With HSE, we obtain for orthorhombic CrPt4Pd (Pmmm) a density of states within about 0.4 eV of the Fermi level of 0.704 states/eV per atom, a spin polarisation near the Fermi level of 51.09 % and a largest spin moment on one atom of 3.431 μB.

With GGA-PBEsol, we obtain for orthorhombic TaVNi6 (Cmmm) a density of states within about 0.4 eV of the Fermi level of 0.659 states/eV per atom, a shear modulus (Hill average) of 109.1 GPa, a Young's modulus (Hill average) of 284.8 GPa, a highest zone-centre vibration of the computed cell of 286.1 cm⁻¹, an energy of mixing from TaNi3 and VNi3 in the I4/mmm structure of 12.42 meV/atom and a Poisson's ratio (Hill average) of 0.305.

With GGA-PBEsol, we obtain for monoclinic Y4HfZrZn6 (C2/m) a density of states within about 0.4 eV of the Fermi level of 0.908 states/eV per atom, a shear modulus (Hill average) of 36.10 GPa, a Young's modulus (Hill average) of 94.17 GPa, a highest zone-centre vibration of the computed cell of 187.3 cm⁻¹, an energy of mixing from Y2ZrZn3 and Y2HfZn3 in the P-3m1 structure of -0.304 meV/atom and a Poisson's ratio (Hill average) of 0.304.

Calculations on orthorhombic Sr2MoH2 (Fmmm) with r²SCAN yield a density of states within about 0.4 eV of the Fermi level of 0.422 states/eV per atom, a spin polarisation near the Fermi level of -23.94 % and a highest zone-centre vibration of the computed cell of 986.9 cm⁻¹.